formula & space group & case & theory & density of states within about 0.2 eV of the Fermi level [states/eV per atom] & energy relative to the unstrained cell [meV/atom] & uniaxial stress, positive in tension [GPa] \\
\hline
rhombohedral Pb$_2$TiLiO$_6$ & R3 & +3% [1$\bar{1}$00] uniaxial strain, lateral dimensions fixed & DFT-r2SCAN & 0.272 & 6.084 & 5.413 \\